| Formula | Symmetry | System | Method | Remark | Result |
|---|---|---|---|---|---|
| KTlI2 | R-3m | (11-20) surface, 9.8 Å film | DFT-HSE06 | - | VBM depth below vacuum 5.81 eV |
| ZrCaP2 | R3m, no. 160 | (11-20) slab, film 3.8 angstroms in thickness | DFT-PBEsol | - | VBM depth below vacuum 4.34 eV |
| CoAl5 | P-3m1 | (10-10) surface, 9.7 Å film | DFT-HSE06 | - | DOS near E_F (about ±0.2 eV) 0.298 states/eV per atom; spin polarisation near the Fermi level -8.54 %; highest spin magnetic moment among all atomic sites 1.806 μ_B |
| Pb6Te3SeS2 | Pmmm, no. 47 | - | PET-OMat-S (machine-learned potential) | - | V/N 31.8 Å^3/atom |
| Cu4Ca3Si2 | C2/m, no. 12 | (010) slab, film 4.0 angstroms in thickness | DFT-HSE06 | - | DOS near E_F (about ±0.2 eV) 0.466 states/eV per atom |
| Pd13Rh2 | P-1, no. 2 | Cu dopant on a Rh site, 1/4 substitution | DFT-HSE06 | - | DOS near E_F (about ±0.4 eV) 0.617 states/eV per atom; spin polarisation near the Fermi level -68.80 % |
| NiIr4Y5 | P4/mmm, no. 123 | (110) slab, film 7.1 angstroms in thickness | DFT-HSE06 | - | calculated bandgap energy 0.00 eV |
| ordered Ge5Sn1.5Si0.5C | Cm, no. 8 | - | PET-MAD-S 1.6 (machine-learned potential) | - | formation enthalpy 0.33 eV atom⁻¹ |
| zinc-blende magnesium monosulfide | - | - | DFT-HSE06 | doubtful: the differences between the cells may be largely numerical noise or rounding | C11 79.02 GPa; C12 55.75 GPa |
| AlPdPt | Pnma, no. 62 | Hg dopant on an Al site, 1/8 substitution | PET-OMat-S (machine-learned potential) | - | substitutional energy 2.79 eV |
| Ta4FeZn | P4/mcc | (101) surface, 7.8 Å film | vdW-DF3-opt1 | - | DOS near E_F (about ±0.2 eV) 1.137 states/eV per atom |
| TiSi2-type Al2Ru | - | Sb dopant on a Ru site, 1/8 substitution | DFT-HSE06 | doubtful: it includes the strain energy of another functional's geometry | substitutional energy 6.64 eV |